{"formula": "PdPtFe₂", "sg": "Pmm2", "case": "opposite spins on successive (010) layers", "xc": "r²SCAN", "remark": "doubtful: it includes the strain energy of another functional's geometry", "energy relative to the ferromagnetic start [meV per Fe atom]": 273.8}
{"formula": "GeFe2O4", "sg": "Fd-3m", "case": "no spin", "xc": "r²SCAN", "remark": "doubtful: it includes the strain energy of another functional's geometry", "energy relative to the ferromagnetic start [meV per Fe atom]": 1344}
{"formula": "gamma′-Fe4N", "sg": "Pm-3m", "case": "no spin", "xc": "PBEsol", "remark": "doubtful: it includes the strain energy of another functional's geometry", "energy relative to the ferromagnetic start [meV per Fe atom]": 255.9}
{"formula": "spinel Fe₂ZnO₄", "sg": "Fd-3m", "case": "NM calculation", "xc": "PBE+U", "remark": "doubtful: it includes the strain energy of another functional's geometry", "energy relative to the ferromagnetic start [meV per Fe atom]": 2349}
{"formula": "Bi₂Fe₂Rb", "sg": "I4/mmm", "case": "opposite spins on successive (001) layers", "xc": "PW91", "remark": "doubtful: it includes the strain energy of another functional's geometry", "energy relative to the ferromagnetic start [meV per Fe atom]": 6.36}
{"formula": "FeNaF₃", "sg": "Cmcm", "case": "NM calculation", "xc": "PBE", "remark": "doubtful: it includes the strain energy of another functional's geometry", "energy relative to the ferromagnetic start [meV per Fe atom]": 1342}
{"formula": "FeKCl₄", "sg": "P2₁/c", "case": "NM calculation", "xc": "r²SCAN", "energy relative to the ferromagnetic start [meV per Fe atom]": 2733}
{"formula": "Fe₄HfCa", "sg": "P-6m2", "case": "NM calculation", "xc": "PBE", "remark": "doubtful", "energy relative to the ferromagnetic start [meV per Fe atom]": 228.8}
{"formula": "alpha-Fe₂O₃", "sg": "R-3c", "case": "opposite spins on successive (10-10) layers", "xc": "WC", "remark": "doubtful: it includes the strain energy of another functional's geometry", "energy relative to the ferromagnetic start [meV per Fe atom]": -389.1}
{"formula": "TaFePb₂O₆", "sg": "Fm-3m", "case": "NM calculation", "xc": "revTPSS", "remark": "doubtful: it includes the strain energy of another functional's geometry", "energy relative to the ferromagnetic start [meV per Fe atom]": 492.0}
{"formula": "NbFeTe₃", "sg": "P2₁/m", "case": "NM calculation", "xc": "vdW-DF-cx", "remark": "doubtful: it includes the strain energy of another functional's geometry", "energy relative to the ferromagnetic start [meV per Fe atom]": 216.5}
{"formula": "FeSb", "sg": "P6₃/mmc", "case": "NM calculation", "xc": "r²SCAN", "remark": "doubtful: it includes the strain energy of another functional's geometry", "energy relative to the ferromagnetic start [meV per Fe atom]": 385.5}
{"formula": "Fe3GaC", "sg": "Pm-3m", "case": "no spin", "xc": "PBE", "remark": "doubtful: it includes the strain energy of another functional's geometry", "energy relative to the ferromagnetic start [meV per Fe atom]": 67.44}
{"formula": "YFeAsS", "sg": "P4/nmm", "case": "opposite spins on successive (100) layers", "xc": "PW91", "remark": "doubtful: it includes the strain energy of another functional's geometry", "energy relative to the ferromagnetic start [meV per Fe atom]": 7.00}
{"formula": "Pt₃Fe₃ScP₄", "sg": "Amm2", "case": "opposite spins on successive (001) layers", "xc": "r²SCAN", "remark": "doubtful: it includes the strain energy of another functional's geometry", "energy relative to the ferromagnetic start [meV per Fe atom]": 1.39}
{"formula": "Fe₂BiLaO₆", "sg": "R3", "case": "NM calculation", "xc": "revTPSS", "remark": "doubtful: it includes the strain energy of another functional's geometry", "energy relative to the ferromagnetic start [meV per Fe atom]": 273.8}
{"formula": "FeTlO₃", "sg": "R-3c", "case": "NM calculation", "xc": "LAK", "remark": "doubtful: it includes the strain energy of another functional's geometry", "energy relative to the ferromagnetic start [meV per Fe atom]": 1417}
{"formula": "Cr3S4-type Fe₃Se₄", "case": "opposite spins on successive (010) layers", "xc": "PBEsol", "remark": "doubtful: it includes the strain energy of another functional's geometry", "energy relative to the ferromagnetic start [meV per Fe atom]": 50.41}
{"formula": "FeLaO₃", "sg": "R-3c", "case": "NM calculation", "xc": "PBE", "remark": "doubtful: it includes the strain energy of another functional's geometry", "energy relative to the ferromagnetic start [meV per Fe atom]": 622.0}
{"formula": "Fe₂LuO₄", "sg": "R-3m", "case": "opposite spins on successive (10-10) layers", "xc": "optB88-vdW", "remark": "doubtful: it includes the strain energy of another functional's geometry", "energy relative to the ferromagnetic start [meV per Fe atom]": -151.3}
{"formula": "Fe6GaSb", "sg": "P-6m2", "case": "no spin", "xc": "PBE", "remark": "doubtful", "energy relative to the ferromagnetic start [meV per Fe atom]": 395.3}
{"formula": "hexagonal FeGe", "case": "opposite spins on successive (0001) layers", "xc": "PBE", "remark": "doubtful: it includes the strain energy of another functional's geometry", "energy relative to the ferromagnetic start [meV per Fe atom]": -9.51}
{"formula": "trirutile Fe₂TeO₆", "case": "opposite spins on successive (100) layers", "xc": "PBE", "remark": "doubtful: it includes the strain energy of another functional's geometry", "energy relative to the ferromagnetic start [meV per Fe atom]": -2.69}
{"formula": "BaPbFeBiO6", "sg": "F-43m", "case": "spins alternating (001) planes", "xc": "PBE", "remark": "doubtful: it includes the strain energy of another functional's geometry", "energy relative to the ferromagnetic start [meV per Fe atom]": -36.91}
{"formula": "FeLi₂Te₂", "sg": "P-4m2", "case": "opposite spins on successive (001) layers", "xc": "r²SCAN", "remark": "doubtful: it includes the strain energy of another functional's geometry", "energy relative to the ferromagnetic start [meV per Fe atom]": -3.59}
{"formula": "CdFeNa₂As₂", "sg": "P-4m2", "case": "NM calculation", "xc": "PBE", "remark": "doubtful: it includes the strain energy of another functional's geometry", "energy relative to the ferromagnetic start [meV per Fe atom]": 843.5}
{"formula": "Na2FeO4", "sg": "Cmcm", "case": "no spin", "xc": "PBE", "energy relative to the ferromagnetic start [meV per Fe atom]": 469.9}
{"formula": "InFeO3", "sg": "R3c", "case": "no spin", "xc": "LDA", "energy relative to the ferromagnetic start [meV per Fe atom]": 136.1}
{"formula": "Fe₂BiScO₆", "sg": "R3", "case": "opposite spins on successive (0001) layers", "xc": "PBEsol", "remark": "doubtful: it includes the strain energy of another functional's geometry", "energy relative to the ferromagnetic start [meV per Fe atom]": -423.8}
{"formula": "gamma′-Fe4C", "sg": "Pm-3m", "case": "no spin", "xc": "r²SCAN", "remark": "doubtful: it includes the strain energy of another functional's geometry", "energy relative to the ferromagnetic start [meV per Fe atom]": 829.2}
{"formula": "SbFeO₃", "sg": "R3c", "case": "NM calculation", "xc": "LAK", "remark": "doubtful: it includes the strain energy of another functional's geometry", "energy relative to the ferromagnetic start [meV per Fe atom]": 989.8}
{"formula": "Fe₂SrP₄O₁₄", "sg": "P-1", "case": "NM calculation", "xc": "r²SCAN", "remark": "doubtful: it includes the strain energy of another functional's geometry", "energy relative to the ferromagnetic start [meV per Fe atom]": 1845}